Relaxed structures from a DFT study of Ni at the Σ7 (111) twist grain boundary in fcc Cu

They can include metastable forms and reference structures, such as a clean host or a free molecule. Learned potentials proposed many of the starting structures, and made any amorphous part.

A periodic cell (Cu272Ni), relaxed in r2SCAN with the first 42 atoms held:
273
Lattice="10.0342 5.7932 0 -10.0342 5.7932 0 0.9193 1.8469 27.0566" pbc="T T T"
Cu -2.649 2.04 0.041
Cu -4.966 2.892 0.038
Cu 1.723 2.892 0.038
Cu -0.711 3.716 0.015
Cu 5.978 3.716 0.015
Cu -7.898 6.226 0.034
Cu -1.209 6.226 0.034
Cu 5.481 6.226 0.034
Cu -5.994 7.833 0.041
Cu 0.696 7.833 0.041
Cu -1.621 8.685 0.038
Cu 2.634 9.509 0.015
Cu -0.296 1.278 0.087
Cu -3.052 4.601 0.088
Cu 3.637 4.601 0.088
Cu -5.489 5.315 0.107
Cu 1.201 5.315 0.107
Cu 7.89 5.315 0.107
Cu -3.64 7.071 0.087
Cu 3.049 7.071 0.087
Cu 0.293 10.394 0.088
Cu 1.228 2.668 24.914
Cu -2.705 5.989 24.91
Cu 3.984 5.988 24.91
Cu -4.551 7.746 24.891
Cu 2.138 7.746 24.891
Cu 8.828 7.746 24.891
Cu -2.117 8.461 24.914
Cu 4.572 8.461 24.914
Cu 0.64 11.782 24.91
Cu 3.565 3.552 24.982
Cu -0.69 4.374 24.962
Cu -5.063 5.232 24.956
Cu 1.626 5.232 24.956
Cu -6.964 6.836 24.963
Cu -0.274 6.836 24.963
Cu 6.415 6.836 24.963
Cu 0.22 9.345 24.982
Cu 6.91 9.345 24.982
Cu -4.034 10.167 24.962
Cu 2.655 10.167 24.962
Cu -1.718 11.024 24.956
Cu 2.633 1.785 2.121
Cu 0.251 2.63 2.113
Cu -2.138 3.433 2.11
Cu 4.552 3.433 2.11
Cu -4.521 4.263 2.135
Cu 2.169 4.263 2.136
Cu -6.939 5.095 2.117
Cu -0.249 5.096 2.117
Cu 6.44 5.095 2.116
Cu -9.315 5.941 2.132
Cu -2.625 5.94 2.131
Cu 4.064 5.941 2.132
Cu -5.021 6.748 2.135
Cu 1.669 6.748 2.134
Cu 8.358 6.748 2.134
Cu -0.711 7.578 2.121
Cu 5.978 7.578 2.121
Cu -3.094 8.423 2.113
Cu 3.596 8.423 2.113
Cu 1.207 9.227 2.11
Cu -1.176 10.057 2.136
Cu 1.2 1.512 4.186
Cu -1.186 2.335 4.183
Cu -3.574 3.158 4.187
Cu 3.116 3.158 4.187
Cu -5.967 3.993 4.186
Cu 0.722 3.992 4.186
Cu -1.67 4.816 4.182
Cu 5.019 4.816 4.183
Cu -4.055 5.645 4.193
Cu 2.634 5.645 4.193
Cu 9.323 5.645 4.192
Cu -6.448 6.47 4.188
Cu 0.241 6.47 4.188
Cu 6.931 6.47 4.187
Cu -2.145 7.305 4.185
Cu 4.545 7.305 4.186
Cu -4.531 8.128 4.184
Cu 2.158 8.128 4.184
Cu -0.229 8.952 4.187
Cu -2.623 9.786 4.185
Cu 1.675 10.609 4.183
Cu -0.714 3.711 6.248
Cu 3.587 4.535 6.25
Cu -7.881 6.192 6.248
Cu -1.192 6.192 6.247
Cu 5.498 6.192 6.247
Cu -3.58 7.021 6.25
Cu -1.669 8.675 6.249
Cu -4.059 9.504 6.249
Cu 2.631 9.504 6.249
Cu -0.235 1.228 6.25
Cu 1.676 2.882 6.251
Cu -3.102 4.535 6.251
Cu -5.49 5.365 6.253
Cu 1.199 5.365 6.252
Cu 7.888 5.365 6.252
Cu 3.11 7.022 6.25
Cu -5.968 7.846 6.252
Cu 0.722 7.846 6.252
Cu 7.411 7.846 6.251
Cu 5.021 8.675 6.25
Cu 0.242 10.329 6.251
Cu 0.236 2.605 8.313
Cu -2.15 3.428 8.317
Cu 4.539 3.429 8.317
Cu -4.537 4.252 8.316
Cu 2.153 4.252 8.315
Cu -6.923 5.087 8.314
Cu -0.234 5.087 8.312
Cu 6.455 5.088 8.313
Cu -2.627 5.912 8.307
Cu 4.064 5.912 8.308
Cu -5.012 6.741 8.319
Cu 1.678 6.741 8.317
Cu 8.367 6.742 8.317
Cu -7.404 7.564 8.316
Cu -0.715 7.565 8.314
Cu 5.975 7.565 8.314
Cu -3.108 8.399 8.312
Cu 3.582 8.399 8.314
Cu 1.194 9.222 8.317
Cu -1.193 10.045 8.314
Cu 0.718 11.705 8.308
Cu 1.184 1.5 10.364
Cu -1.199 2.33 10.391
Cu -3.589 3.134 10.388
Cu 3.102 3.134 10.388
Cu 0.719 3.98 10.378
Cu -1.662 4.808 10.364
Cu 5.028 4.808 10.367
Cu -4.057 5.616 10.37
Cu 2.634 5.616 10.37
Cu -6.433 6.461 10.387
Cu 0.258 6.462 10.382
Cu 6.946 6.462 10.382
Cu -2.161 7.293 10.363
Cu 4.529 7.294 10.364
Cu -4.544 8.123 10.39
Cu 2.146 8.123 10.39
Cu -0.244 8.928 10.386
Cu -2.627 9.772 10.379
Cu 4.064 9.774 10.382
Cu 1.683 10.601 10.367
Cu -0.712 11.409 10.369
Cu -3.041 4.486 12.414
Cu 3.647 4.483 12.416
Cu -7.884 6.24 12.396
Cu -1.19 6.242 12.389
Cu 5.498 6.24 12.39
Cu -3.627 6.954 12.412
Cu 3.063 6.954 12.414
Cu 9.75 6.954 12.414
Cu 0.302 10.278 12.415
Cu 1.627 2.872 12.46
Cu -0.688 3.723 12.456
Cu -5.472 5.334 12.473
Cu 1.217 5.334 12.465
Cu 7.905 5.333 12.466
Cu -5.97 7.84 12.487
Cu 0.719 7.844 12.484
Cu 7.406 7.843 12.484
Cu -1.718 8.666 12.46
Cu 4.97 8.667 12.466
Cu -4.034 9.515 12.459
Cu 2.657 9.515 12.459
Cu 0.277 1.643 14.648
Cu 2.635 2.401 14.601
Cu -1.741 3.254 14.592
Cu 0.694 4.078 14.573
Cu -3.658 4.961 14.637
Cu 3.033 4.964 14.64
Cu -5.51 6.577 14.608
Cu 1.187 6.584 14.593
Cu 7.878 6.583 14.594
Cu -3.076 7.435 14.648
Cu 3.614 7.443 14.648
Cu -0.712 8.19 14.601
Cu 5.978 8.191 14.604
Cu -5.086 9.046 14.594
Cu 1.601 9.05 14.592
Cu -2.65 9.87 14.575
Cu 4.036 9.878 14.588
Cu -0.309 10.756 14.64
Cu -1.228 5.677 14.666
Cu 5.462 5.679 14.668
Cu 2.129 11.473 14.679
Cu -0.266 2.997 16.67
Cu 2.124 3.8 16.666
Cu -2.187 4.63 16.692
Cu 4.503 4.627 16.694
Ni -6.457 5.464 16.678
Cu 0.233 5.464 16.673
Cu 6.922 5.463 16.675
Cu -4.091 6.301 16.688
Cu 2.61 6.311 16.687
Cu 9.301 6.307 16.688
Cu -8.365 7.11 16.693
Cu -1.688 7.116 16.692
Cu 5.003 7.119 16.694
Cu -5.995 7.933 16.68
Cu 0.697 7.948 16.678
Cu 7.384 7.947 16.679
Cu -3.613 8.79 16.671
Cu 3.079 8.805 16.671
Cu -1.219 9.596 16.667
Cu 5.459 9.603 16.668
Cu 1.17 10.429 16.695
Cu 1.173 2.71 18.739
Cu -3.132 3.534 18.746
Cu 3.56 3.531 18.746
Cu -0.736 4.367 18.743
Cu 5.954 4.366 18.744
Cu -5.039 5.193 18.733
Cu 1.657 5.192 18.74
Cu -2.65 6.02 18.749
Cu 4.041 6.019 18.75
Cu -6.943 6.839 18.737
Cu -0.256 6.846 18.745
Cu 6.432 6.845 18.747
Cu -4.558 7.679 18.743
Cu 2.131 7.682 18.741
Cu 8.819 7.681 18.743
Cu -2.172 8.505 18.74
Cu 4.517 8.504 18.741
Cu 0.216 9.329 18.746
Cu 2.613 10.166 18.734
Cu -1.688 10.986 18.742
Cu 0.696 11.814 18.751
Cu -1.696 3.262 20.81
Cu 0.699 4.094 20.806
Cu -3.605 4.918 20.811
Cu 3.087 4.916 20.813
Cu -1.216 5.742 20.81
Cu 5.473 5.741 20.812
Cu -5.519 6.575 20.805
Cu 1.171 6.576 20.806
Cu 7.86 6.576 20.808
Cu -3.127 7.402 20.803
Cu 3.562 7.401 20.803
Cu 10.251 7.402 20.803
Cu -7.432 8.226 20.809
Cu -0.741 8.23 20.812
Cu 5.946 8.229 20.812
Cu -5.04 9.054 20.81
Cu 1.652 9.056 20.807
Cu -2.645 9.888 20.808
Cu 4.044 9.888 20.805
Cu -0.258 10.71 20.814
Cu 2.129 11.534 20.809
Cu -0.246 2.997 22.86
Cu 2.136 3.826 22.887
Cu -2.164 4.631 22.885
Cu 4.526 4.63 22.885
Cu 0.217 5.476 22.875
Cu 6.907 5.476 22.876
Cu -4.091 6.306 22.862
Cu 2.598 6.305 22.862
Cu -8.386 7.114 22.866
Cu -1.696 7.114 22.867
Cu 4.994 7.114 22.867
Cu -6.009 7.958 22.88
Cu 0.681 7.958 22.88
Cu 7.37 7.959 22.88
Cu -3.591 8.791 22.862
Cu 3.099 8.791 22.86
Cu -1.208 9.62 22.887
Cu 5.48 9.621 22.887
Cu 1.181 10.424 22.884
Cu 3.562 11.269 22.875
Cu -0.747 12.099 22.863

A periodic cell (Cu272Ni), relaxed in r2SCAN with the first 42 atoms held:
273
Lattice="10.0342 5.7932 0 -10.0342 5.7932 0 0.9193 1.8469 27.0566" pbc="T T T"
Cu -2.649 2.04 0.041
Cu -4.966 2.892 0.038
Cu 1.723 2.892 0.038
Cu -0.711 3.716 0.015
Cu 5.978 3.716 0.015
Cu -7.898 6.226 0.034
Cu -1.209 6.226 0.034
Cu 5.481 6.226 0.034
Cu -5.994 7.833 0.041
Cu 0.696 7.833 0.041
Cu -1.621 8.685 0.038
Cu 2.634 9.509 0.015
Cu -0.296 1.278 0.087
Cu -3.052 4.601 0.088
Cu 3.637 4.601 0.088
Cu -5.489 5.315 0.107
Cu 1.201 5.315 0.107
Cu 7.89 5.315 0.107
Cu -3.64 7.071 0.087
Cu 3.049 7.071 0.087
Cu 0.293 10.394 0.088
Cu 1.228 2.668 24.914
Cu -2.705 5.989 24.91
Cu 3.984 5.988 24.91
Cu -4.551 7.746 24.891
Cu 2.138 7.746 24.891
Cu 8.828 7.746 24.891
Cu -2.117 8.461 24.914
Cu 4.572 8.461 24.914
Cu 0.64 11.782 24.91
Cu 3.565 3.552 24.982
Cu -0.69 4.374 24.962
Cu -5.063 5.232 24.956
Cu 1.626 5.232 24.956
Cu -6.964 6.836 24.963
Cu -0.274 6.836 24.963
Cu 6.415 6.836 24.963
Cu 0.22 9.345 24.982
Cu 6.91 9.345 24.982
Cu -4.034 10.167 24.962
Cu 2.655 10.167 24.962
Cu -1.718 11.024 24.956
Cu 2.634 1.785 2.121
Cu 0.252 2.631 2.113
Cu -2.137 3.434 2.11
Cu 4.552 3.434 2.11
Cu -4.52 4.265 2.136
Cu 2.169 4.264 2.135
Cu -6.938 5.096 2.116
Cu -0.249 5.096 2.116
Cu 6.441 5.096 2.117
Cu -9.314 5.941 2.132
Cu -2.625 5.942 2.131
Cu 4.065 5.941 2.132
Cu -5.02 6.75 2.134
Cu 1.669 6.749 2.134
Cu 8.359 6.749 2.134
Cu -0.711 7.579 2.121
Cu 5.979 7.579 2.121
Cu -3.093 8.424 2.112
Cu 3.596 8.424 2.113
Cu 1.208 9.227 2.11
Cu -1.175 10.058 2.136
Cu 1.201 1.514 4.186
Cu -1.185 2.337 4.183
Cu -3.572 3.161 4.187
Cu 3.117 3.16 4.186
Cu -5.966 3.994 4.186
Cu 0.723 3.994 4.185
Cu -1.669 4.818 4.183
Cu 5.021 4.817 4.183
Cu -4.054 5.647 4.192
Cu 2.635 5.647 4.192
Cu 9.324 5.647 4.193
Cu -6.447 6.472 4.187
Cu 0.243 6.472 4.188
Cu 6.932 6.472 4.188
Cu -2.144 7.307 4.186
Cu 4.546 7.307 4.186
Cu -4.53 8.131 4.183
Cu 2.16 8.13 4.183
Cu -0.227 8.954 4.187
Cu -2.621 9.787 4.185
Cu 1.676 10.611 4.183
Cu 1.678 2.885 6.25
Cu -0.712 3.714 6.248
Cu -7.879 6.195 6.248
Cu -1.19 6.196 6.248
Cu 5.5 6.195 6.248
Cu 3.112 7.025 6.249
Cu 5.023 8.678 6.25
Cu -4.057 9.507 6.249
Cu 2.633 9.507 6.249
Cu -0.233 1.231 6.25
Cu -3.101 4.539 6.25
Cu 3.589 4.538 6.25
Cu -5.488 5.368 6.252
Cu 1.201 5.368 6.253
Cu 7.89 5.367 6.253
Cu -3.578 7.025 6.25
Cu -5.966 7.849 6.251
Cu 0.724 7.849 6.252
Cu 7.413 7.849 6.252
Cu -1.667 8.678 6.251
Cu 0.244 10.331 6.251
Cu 0.239 2.61 8.313
Cu -2.148 3.433 8.317
Cu 4.541 3.432 8.316
Cu -4.535 4.256 8.315
Cu 2.155 4.256 8.315
Cu -6.921 5.091 8.313
Cu -0.231 5.091 8.312
Cu 6.458 5.09 8.314
Cu -2.624 5.916 8.308
Cu 4.065 5.916 8.307
Cu -5.01 6.745 8.318
Cu 1.681 6.745 8.317
Cu 8.37 6.745 8.318
Cu -7.401 7.569 8.314
Cu -0.712 7.569 8.316
Cu 5.977 7.569 8.314
Cu -3.106 8.403 8.314
Cu 3.584 8.402 8.313
Cu 1.196 9.226 8.318
Cu -1.19 10.049 8.316
Cu 0.721 11.709 8.309
Cu 1.188 1.506 10.364
Cu -1.196 2.334 10.389
Cu -3.585 3.139 10.387
Cu 3.105 3.139 10.388
Cu 0.721 3.985 10.379
Cu -1.658 4.814 10.365
Cu 5.031 4.813 10.366
Cu -4.054 5.621 10.368
Cu 2.636 5.621 10.369
Cu -6.43 6.466 10.384
Cu 0.261 6.466 10.382
Cu 6.949 6.466 10.383
Cu -2.157 7.299 10.365
Cu 4.532 7.298 10.364
Cu -4.541 8.129 10.39
Cu 2.148 8.128 10.39
Cu -0.241 8.934 10.392
Cu -2.623 9.777 10.382
Cu 4.065 9.777 10.378
Cu 1.686 10.607 10.367
Cu -0.709 11.414 10.37
Cu -3.038 4.491 12.414
Cu 3.652 4.493 12.416
Cu -7.876 6.248 12.394
Cu -1.186 6.247 12.392
Cu 5.502 6.248 12.393
Cu -3.623 6.96 12.409
Cu 3.064 6.962 12.41
Cu 9.755 6.96 12.411
Cu 0.307 10.289 12.421
Cu 1.631 2.88 12.461
Cu -0.686 3.727 12.457
Cu -5.469 5.337 12.465
Cu 1.22 5.337 12.467
Cu 7.909 5.336 12.469
Cu -5.967 7.849 12.484
Cu 0.719 7.848 12.486
Cu 7.411 7.847 12.484
Cu -1.714 8.671 12.467
Cu 4.975 8.672 12.46
Cu -4.03 9.522 12.463
Cu 2.657 9.521 12.457
Cu 0.268 1.636 14.65
Cu 2.631 2.39 14.602
Cu -1.742 3.252 14.592
Cu 0.69 4.073 14.574
Cu -3.661 4.957 14.638
Cu 3.028 4.956 14.64
Cu -5.506 6.579 14.593
Cu 1.182 6.581 14.595
Cu 7.877 6.58 14.593
Cu -3.076 7.434 14.647
Cu 3.616 7.43 14.648
Cu -0.715 8.196 14.615
Cu 5.978 8.185 14.6
Cu -5.087 9.043 14.594
Cu 1.605 9.041 14.591
Cu -2.645 9.865 14.586
Cu 4.037 9.866 14.573
Cu -1.232 5.677 14.668
Cu 5.464 5.671 14.667
Cu -0.32 10.739 14.653
Cu 2.111 11.462 14.667
Cu -0.271 2.991 16.671
Cu 2.12 3.797 16.667
Cu -2.187 4.63 16.693
Cu 4.503 4.627 16.694
Cu -6.462 5.459 16.674
Cu 0.229 5.461 16.675
Cu 6.929 5.452 16.674
Cu -4.081 6.305 16.686
Cu 2.605 6.305 16.688
Cu 9.295 6.291 16.689
Cu -8.378 7.11 16.694
Cu -1.686 7.126 16.693
Cu 5.005 7.11 16.692
Cu -5.993 7.943 16.68
Cu 0.686 7.949 16.68
Cu 7.386 7.94 16.678
Cu -3.604 8.792 16.672
Cu 3.073 8.788 16.669
Ni -1.225 9.591 16.671
Cu 5.465 9.591 16.665
Cu 1.145 10.414 16.693
Cu 1.171 2.707 18.741
Cu -3.132 3.53 18.746
Cu 3.557 3.531 18.748
Cu -0.738 4.363 18.744
Cu 5.95 4.365 18.745
Cu -5.034 5.19 18.74
Cu 1.654 5.189 18.742
Cu -2.649 6.018 18.748
Cu 4.039 6.017 18.75
Cu -6.947 6.842 18.747
Cu -0.259 6.841 18.747
Cu 6.432 6.84 18.745
Cu -4.56 7.679 18.742
Cu 2.126 7.677 18.742
Cu 8.819 7.674 18.742
Cu -2.171 8.506 18.731
Cu 4.515 8.501 18.739
Cu 0.205 9.324 18.738
Cu 2.605 10.157 18.742
Cu -1.688 10.976 18.732
Cu 0.696 11.809 18.75
Cu -1.696 3.258 20.81
Cu 0.698 4.092 20.807
Cu -3.604 4.915 20.812
Cu 3.085 4.915 20.814
Cu -1.217 5.739 20.811
Cu 5.472 5.739 20.811
Cu -5.519 6.574 20.807
Cu 1.169 6.574 20.807
Cu 7.859 6.571 20.804
Cu -3.127 7.401 20.801
Cu 3.559 7.4 20.803
Cu 10.25 7.398 20.804
Cu -7.433 8.227 20.813
Cu -0.744 8.227 20.81
Cu 5.945 8.226 20.811
Cu -5.04 9.052 20.811
Cu 1.646 9.053 20.807
Cu -2.647 9.885 20.804
Cu 4.043 9.886 20.806
Cu -0.26 10.708 20.811
Cu 2.128 11.533 20.811
Cu -0.247 2.996 22.861
Cu 2.135 3.827 22.888
Cu -2.164 4.63 22.884
Cu 4.525 4.63 22.885
Cu 0.217 5.475 22.876
Cu 6.906 5.474 22.875
Cu -4.091 6.304 22.862
Cu 2.597 6.305 22.862
Cu -8.386 7.113 22.868
Cu -1.696 7.113 22.866
Cu 4.993 7.113 22.867
Cu -6.009 7.957 22.88
Cu 0.68 7.957 22.88
Cu 7.369 7.956 22.88
Cu -3.591 8.79 22.86
Cu 3.097 8.79 22.86
Cu -1.21 9.619 22.886
Cu 5.48 9.619 22.887
Cu 1.18 10.423 22.885
Cu 3.561 11.268 22.875
Cu -0.747 12.097 22.862

A periodic cell (Cu272Ni), relaxed in r2SCAN with the first 42 atoms held:
273
Lattice="10.0342 5.7932 0 -10.0342 5.7932 0 0.9193 1.8469 27.0566" pbc="T T T"
Cu -2.649 2.04 0.041
Cu -4.966 2.892 0.038
Cu 1.723 2.892 0.038
Cu -0.711 3.716 0.015
Cu 5.978 3.716 0.015
Cu -7.898 6.226 0.034
Cu -1.209 6.226 0.034
Cu 5.481 6.226 0.034
Cu -5.994 7.833 0.041
Cu 0.696 7.833 0.041
Cu -1.621 8.685 0.038
Cu 2.634 9.509 0.015
Cu -0.296 1.278 0.087
Cu -3.052 4.601 0.088
Cu 3.637 4.601 0.088
Cu -5.489 5.315 0.107
Cu 1.201 5.315 0.107
Cu 7.89 5.315 0.107
Cu -3.64 7.071 0.087
Cu 3.049 7.071 0.087
Cu 0.293 10.394 0.088
Cu 1.228 2.668 24.914
Cu -2.705 5.989 24.91
Cu 3.984 5.988 24.91
Cu -4.551 7.746 24.891
Cu 2.138 7.746 24.891
Cu 8.828 7.746 24.891
Cu -2.117 8.461 24.914
Cu 4.572 8.461 24.914
Cu 0.64 11.782 24.91
Cu 3.565 3.552 24.982
Cu -0.69 4.374 24.962
Cu -5.063 5.232 24.956
Cu 1.626 5.232 24.956
Cu -6.964 6.836 24.963
Cu -0.274 6.836 24.963
Cu 6.415 6.836 24.963
Cu 0.22 9.345 24.982
Cu 6.91 9.345 24.982
Cu -4.034 10.167 24.962
Cu 2.655 10.167 24.962
Cu -1.718 11.024 24.956
Cu 2.634 1.786 2.121
Cu 0.251 2.631 2.113
Cu -2.137 3.434 2.11
Cu 4.552 3.434 2.109
Cu -4.521 4.264 2.136
Cu 2.169 4.265 2.136
Cu -6.938 5.096 2.116
Cu -0.249 5.097 2.116
Cu 6.441 5.097 2.116
Cu -9.314 5.941 2.131
Cu -2.625 5.941 2.131
Cu 4.065 5.942 2.131
Cu -5.02 6.749 2.134
Cu 1.669 6.749 2.135
Cu 8.358 6.75 2.135
Cu -0.711 7.579 2.12
Cu 5.978 7.579 2.121
Cu -3.093 8.424 2.112
Cu 3.596 8.424 2.113
Cu 1.208 9.228 2.11
Cu -1.175 10.058 2.135
Cu 1.201 1.514 4.186
Cu -1.186 2.337 4.183
Cu -3.574 3.16 4.187
Cu 3.117 3.161 4.187
Cu -5.967 3.994 4.185
Cu 0.723 3.995 4.185
Cu -1.669 4.818 4.182
Cu 5.02 4.818 4.181
Cu -4.055 5.647 4.192
Cu 2.635 5.648 4.193
Cu 9.325 5.647 4.192
Cu -6.447 6.472 4.186
Cu 0.242 6.473 4.188
Cu 6.931 6.472 4.188
Cu -2.144 7.307 4.184
Cu 4.545 7.307 4.186
Cu -4.53 8.13 4.182
Cu 2.159 8.13 4.184
Cu -0.228 8.954 4.186
Cu -2.621 9.788 4.185
Cu 1.676 10.611 4.183
Cu -0.233 1.232 6.25
Cu 1.677 2.886 6.249
Cu -0.713 3.714 6.248
Cu -3.102 4.538 6.249
Cu 3.588 4.539 6.249
Cu -7.88 6.196 6.247
Cu -1.191 6.195 6.247
Cu 5.499 6.195 6.247
Cu -3.578 7.024 6.248
Cu -5.966 7.85 6.249
Cu -1.667 8.678 6.248
Cu -4.057 9.507 6.246
Cu 2.632 9.507 6.25
Cu -5.489 5.367 6.252
Cu 1.201 5.371 6.254
Cu 7.891 5.368 6.252
Cu 3.111 7.025 6.251
Cu 0.723 7.85 6.253
Cu 7.412 7.849 6.251
Cu 5.02 8.677 6.252
Cu 0.245 10.331 6.252
Cu 0.239 2.61 8.312
Cu -2.149 3.433 8.316
Cu 4.541 3.433 8.314
Cu -4.537 4.256 8.313
Cu 2.155 4.258 8.313
Cu -6.922 5.092 8.31
Cu -0.23 5.093 8.312
Cu 6.458 5.091 8.31
Cu -2.624 5.916 8.306
Cu 4.066 5.917 8.305
Cu -5.01 6.745 8.315
Cu 8.369 6.745 8.316
Cu 1.682 6.752 8.325
Cu -7.402 7.57 8.313
Cu -0.713 7.568 8.312
Cu 5.975 7.569 8.314
Cu -3.106 8.402 8.31
Cu 3.576 8.403 8.321
Cu 1.199 9.221 8.324
Cu -1.19 10.048 8.313
Cu 0.721 11.707 8.307
Cu 1.188 1.503 10.361
Cu -1.196 2.336 10.388
Cu -3.587 3.14 10.386
Cu 3.104 3.143 10.385
Cu 0.722 3.986 10.377
Cu -1.655 4.817 10.364
Cu 5.03 4.816 10.362
Cu -4.056 5.62 10.366
Cu 2.633 5.634 10.364
Cu -6.43 6.466 10.379
Cu 0.269 6.475 10.38
Cu 6.947 6.468 10.38
Cu -2.156 7.299 10.36
Cu 4.52 7.304 10.361
Cu -4.541 8.13 10.386
Ni 2.148 8.129 10.383
Cu -0.229 8.93 10.384
Cu -2.621 9.778 10.375
Cu 4.058 9.771 10.375
Cu 1.689 10.595 10.363
Cu -0.708 11.413 10.367
Cu -3.036 4.495 12.411
Cu 3.651 4.498 12.41
Cu -7.877 6.245 12.387
Cu -1.182 6.25 12.388
Cu 5.5 6.253 12.387
Cu -3.624 6.962 12.406
Cu 3.061 6.973 12.393
Cu 9.755 6.961 12.408
Cu 2.656 9.511 12.441
Cu 0.307 10.286 12.413
Cu 1.631 2.879 12.457
Cu -0.686 3.729 12.456
Cu -5.471 5.336 12.461
Cu 1.223 5.337 12.463
Cu 7.91 5.338 12.463
Cu -5.969 7.849 12.48
Cu 0.729 7.849 12.467
Cu 7.411 7.849 12.481
Cu -1.713 8.673 12.455
Cu 4.978 8.675 12.458
Cu -4.032 9.524 12.454
Cu 0.269 1.638 14.647
Cu 2.631 2.389 14.599
Cu -1.743 3.248 14.59
Cu 0.692 4.072 14.57
Cu -3.663 4.952 14.636
Cu 3.028 4.954 14.636
Cu -5.505 6.578 14.589
Cu 1.183 6.579 14.588
Cu 7.874 6.578 14.592
Cu -3.076 7.43 14.645
Cu 3.614 7.426 14.639
Cu -0.712 8.181 14.593
Cu 5.975 8.182 14.599
Cu -5.087 9.041 14.588
Cu 1.602 9.042 14.582
Cu -2.652 9.864 14.57
Cu 4.033 9.864 14.567
Cu -0.316 10.747 14.637
Cu -1.232 5.669 14.661
Cu 5.459 5.669 14.66
Cu 2.114 11.464 14.662
Cu -0.27 2.994 16.669
Cu 2.12 3.796 16.665
Cu -2.188 4.626 16.691
Cu 4.502 4.625 16.691
Cu -6.459 5.458 16.672
Cu 0.23 5.459 16.671
Cu 6.919 5.458 16.671
Cu -4.082 6.301 16.684
Cu 2.607 6.302 16.683
Cu 9.297 6.301 16.686
Cu -8.376 7.11 16.691
Cu -1.687 7.112 16.69
Cu 5.002 7.111 16.689
Cu -5.995 7.94 16.676
Cu 0.695 7.941 16.673
Cu 7.383 7.941 16.677
Cu -3.614 8.786 16.668
Cu 3.075 8.785 16.664
Cu -1.225 9.588 16.664
Cu 5.464 9.589 16.665
Cu 1.157 10.418 16.69
Cu 1.17 2.707 18.739
Cu -3.132 3.531 18.746
Cu 3.557 3.53 18.746
Cu -0.738 4.363 18.743
Cu 5.952 4.363 18.743
Cu -5.035 5.189 18.74
Cu 1.654 5.189 18.74
Cu -2.65 6.016 18.749
Cu 4.039 6.016 18.748
Cu -6.948 6.842 18.746
Cu -0.258 6.842 18.744
Cu 6.431 6.842 18.745
Cu -4.561 7.676 18.741
Cu 2.128 7.676 18.74
Cu 8.817 7.676 18.741
Cu -2.175 8.501 18.739
Cu 4.514 8.501 18.738
Cu 0.212 9.323 18.745
Cu 2.607 10.156 18.74
Cu -1.691 10.982 18.74
Cu 0.695 11.809 18.749
Cu -1.696 3.259 20.81
Cu 0.698 4.092 20.806
Cu -3.604 4.915 20.814
Cu 3.085 4.915 20.813
Cu -1.218 5.739 20.81
Cu 5.472 5.739 20.811
Cu -5.52 6.574 20.807
Cu 1.169 6.574 20.806
Cu 7.858 6.574 20.807
Cu -3.129 7.399 20.803
Cu 3.56 7.399 20.802
Cu 10.249 7.399 20.804
Cu -7.433 8.227 20.813
Cu -0.744 8.227 20.811
Cu 5.945 8.227 20.811
Cu -5.041 9.052 20.81
Cu 1.648 9.052 20.809
Cu -2.647 9.885 20.807
Cu 4.042 9.885 20.806
Cu -0.26 10.708 20.812
Cu 2.127 11.532 20.81
Cu -0.247 2.996 22.861
Cu 2.135 3.826 22.887
Cu -2.164 4.63 22.885
Cu 4.525 4.63 22.885
Cu 0.217 5.475 22.875
Cu 6.906 5.475 22.875
Cu -4.092 6.304 22.863
Cu 2.598 6.305 22.862
Cu -8.386 7.113 22.867
Cu -1.697 7.113 22.867
Cu 4.993 7.113 22.866
Cu -6.009 7.957 22.881
Cu 0.68 7.957 22.88
Cu 7.369 7.957 22.88
Cu -3.592 8.79 22.861
Cu 3.098 8.79 22.861
Cu -1.21 9.619 22.887
Cu 5.48 9.619 22.887
Cu 1.18 10.423 22.885
Cu 3.562 11.268 22.875
Cu -0.747 12.098 22.863
